| compound | symmetry | system | measured | theory | remark | result |
|---|---|---|---|---|---|---|
| (11-20)-oriented As1 Au2 P1 Sr2 surface | P-6m2 | film 8.8 angstroms in thickness | - | sX-LDA | doubtful: it includes the strain energy of another functional's geometry | surface energy per unit area 0.84 J/m2 |
| TiTaPt2Cu4 | Pmm2 | - | - | EAM (force field) | - | cell volume per atom 13.5 Å³ per atom |
| (100)-oriented Cd2 Ge1 P4 Sn1 surface | I-4 | film 8.7 angstroms in thickness | - | r2SCAN | - | mean NN distance 2.387 Å; slab thickness between the outermost nuclei 8.686 Å; minimum distance between any two atoms 2.204 Å |
| Si2 Ta1 Zr3 | Fmm2 | niobium incorporated on the tantalum sublattice, 1 in every 6 substituted | - | PBEsol | - | ΔE_sub -0.08 eV |
| Cl5 Cs2 Tl3 | C2/m | - | - | PBEsol | - | shear modulus (VRH average) 3.80 GPa; polycrystalline Young's modulus (Hill) 10.57 GPa; Poisson's ratio from the Hill-averaged bulk and shear moduli 0.392; polycrystalline longitudinal sound velocity 2.081 km/s; speed of sound (shear waves, polycrystal) 0.878 km/s |
| Co1 Mn1 S4 V1 | Cm | - | - | PBEsol | - | magnetic moment per atom 0.16 μB per atom |
| MgCd3Hg4Se8 | C2 | - | - | LDA | doubtful: it includes the strain energy of another functional's geometry | formation energy from the elements -0.41 eV per atom |
| Cu1 S3 Sr1 Y1 | P21/m | - | - | r2SCAN | - | lattice constant a 8.274 Å; unit-cell edge length b 3.923 Å; c-axis length 8.630 Å |
| In2GaAlP4 | I-42m | - | - | r2SCAN | - | lattice constant a 5.668 Å; c-axis length 11.40 Å |
| (111)-oriented Co3 Ni1 surface | Pm-3m | film 6.0 angstroms in thickness | - | PBEsol | - | surface energy per unit area 2.51 J/m2 |
| Mo5 Ta1 Ti1 W1 | P42/mmc | - | - | PBEsol | - | elastic stiffness c33 445.0 GPa; elastic stiffness c44 86.82 GPa; highest Γ-point phonon frequency of the simulation cell 300.0 cm^-1; mixing energy relative to TaW2Mo5 and TaTi2Mo5 in the P42/mmc structure -32.60 meV/atom; Poisson's ratio from the Hill-averaged bulk and shear moduli 0.319; polycrystalline longitudinal sound velocity 5.780 km/s |
| Ge2 O8 Sc1 Ta1 | I-4m2 | - | - | HSE06 | - | calculated largest energy gap near the Fermi level 5.600 eV; calculated electronic gap between occupied and empty levels 5.600 eV |
| Ir1 Si1 Sr1 | P213 | - | - | SOGGA | - | density of electronic states g(E) within roughly 0.4 eV on either side of the Fermi level 0.600 states/eV per atom |
| (100)-oriented eta-uranyl oxide surface | - | film 13.0 angstroms in thickness | bulk UO3 (phase not stated): band gap 2.3 eV | PBEsol+D4 | - | calculated band gap 1.84 eV |
| Cd3 Mg2 S4 Te1 | I-4m2 | copper incorporated on the magnesium sublattice, with 25% copper | - | DD-r2SCANH | - | total spin moment per cell 1 Bohr magnetons; maximum local spin moment 0.584 Bohr magnetons |
| (010)-oriented Lu1 O2 surface | C2/m | film 5.3 angstroms in thickness | - | HSE06 | - | calculated band gap 3.36 eV |
| Sc2SeS | R3m | (11-20) surface, 5.5 Å film | - | PBEsol | - | work function φ 3.33 eV |
| Ca3Mg7Zn2 | R-3m | Au substituting for Zn, 1 in 8 | - | r2SCAN+SOC | - | density of electronic states g(E) within roughly 0.4 eV on either side of the Fermi level 0.549 states/eV per atom |
| Ni2Sn | P63/mmc | Pd substituting for Ni (11-fold site), 1 in 24 | - | HSE06 | - | ΔE_sub -0.30 eV |
| Eu1 In1 Pt4 | F-43m | barium incorporated on the europium sublattice, 1 in every 4 substituted | - | r2SCAN | - | ΔE_sub 1.17 eV |
| YRu2Ga2B | P4/mmm | Cu substituting for Ru, 1 in 8 | - | PBEsol | - | density of electronic states g(E) within roughly 0.4 eV on either side of the Fermi level 0.417 states/eV per atom |
| Ir3 S1 Se1 Te4 | Cm | - | - | HSEsol | doubtful: it includes the strain energy of another functional's geometry | mixing energy relative to Ir3Se2Te4 and Ir3S2Te4 in the C2/m structure 0.879 meV/atom |
| (311)-oriented In1 Pd3 surface | Pm-3m | film 7.2 angstroms in thickness | - | HISS | - | calculated band gap 0.00 eV |
| lutetium trifluoride (LuF3) | Pm-3m | oxygen incorporated on the fluorine sublattice, 1 in every 24 substituted | - | DD-RSH-CAM | doubtful | calculated largest energy gap near the Fermi level 9.272 eV |
| S4 Se3 Te1 Zn8 | Pmm2 | neutral sulfur-on-selenium antisite (site 2 of 2), 32-atom simulation cell, with respect to the elemental phases | - | r2SCAN+rVV10 | doubtful: it includes the strain energy of another functional's geometry | formation energy E_f -0.34 eV |
| Ag1 Bi1 Mg1 | - | slab model of the (110) surface, t ≈ 12 Å, outermost Ag atoms replaced with Au | - | HSE06 | - | density of electronic states g(E) within roughly 0.2 eV on either side of the Fermi level 0.188 states/eV per atom |
| Ag6 As2 Sr1 | P4/mmm | zinc incorporated on the silver sublattice (site 1 of 3), 1 in every 24 substituted | - | PBEsol | - | density of electronic states g(E) within roughly 0.4 eV on either side of the Fermi level 0.323 states/eV per atom |
| Ga3 In1 S1 Se3 | - | zinc incorporated on the gallium sublattice (next to 1 In, 1 S and 2 Se) in a sheet, 1 in every 12 substituted | - | r2SCAN+rVV10 | doubtful | electron affinity (EA) 5.51 eV |
| Ga1 Sb3 Sn1 Zn1 | Imm2 | neutral antimony monovacancy (next to 2 Sn and 2 Zn), 30-atom simulation cell, with respect to the elemental phases | - | PBEsol | - | formation energy E_f 1.07 eV |
| WTiSi2C4 | P3m1 | (11-20) surface, 7.9 Å film | - | N12 | - | density of electronic states g(E) within roughly 0.2 eV on either side of the Fermi level 0.291 states/eV per atom |
| HfTiAg2 | P4mm | (110) surface, 9.4 Å film | - | HSE06 | - | calculated band gap 0.00 eV |
| Co3 Cu5 Ru2 | P-6m2 | - | - | PBEsol | - | lattice constant a 2.563 Å; c-axis length 20.30 Å |